Calculated properties

Cd2 Mg1 S3 in Immm was studied in r2SCAN+rVV10, where its calculated band-gap energy equals 1.15 eV.